DFT results

formula; symmetry; system; theory; remark; result
ordered Hf0.5Zr0.5O2; Pmmn, no. 59; (100) facet, 7.1 Å thick film; PET-OMat-S (machine-learned potential); -; surface energy 0.94 J m⁻²
FeRh2Ni; P-6m2, no. 187; -; PET-OMat-S (machine-learned potential); -; V/N 12.5 Å³ per atom
Ga3PAs2; P63mc, no. 186; (10-10) facet, 10.2 Å thick film; r²SCAN; doubtful: it includes the strain energy of another functional's geometry; surface energy 0.66 J m⁻²
ordered CdS0.5Se0.5; P3m1, no. 156; -; PBEsol; -; V/N 26.3 Å³ per atom
Co3Cu2; Immm, no. 71; -; MACE-MPA-0 (machine-learned potential); -; formation energy 0.09 eV atom⁻¹
GaAl5P2As4; Cm; (010) surface, 18.0 Å film; HSE06@PBE; -; electron affinity (EA) 4.05 eV
ordered CdS0.4Se0.2Te0.4; R3m, no. 160; (11-20) facet, 6.5 Å thick film; PBEsol; -; surface energy 0.31 J m⁻²
NbAu3; Fm-3m, no. 225; -; PBE; doubtful: the cell and its end members may not have kept one structure; ΔE_mix vs. Im-3m Nb and Im-3m Au -48.98 meV atom⁻¹
RuPdSi2; P21, no. 4; -; HSE06; -; calculated bandgap energy 0.00 eV
ordered Zn0.8Cd0.2S0.6Se0.4; Cm, no. 8; -; Stillinger-Weber (force field); -; V/N 22.0 Å³ per atom
ordered Zr0.25Ti0.75PdSn; P-43m, no. 215; -; r²SCAN; -; "hole effective mass (harmonic mean over directions) 0.780 m₀; mixing energy relative to TiPdSn and ZrPdSn in the F-43m structure 10.39 meV atom⁻¹"
CdZnSSe; Pmc21; (010) surface, 14.1 Å film; r²SCAN; -; surface energy 0.42 J m⁻²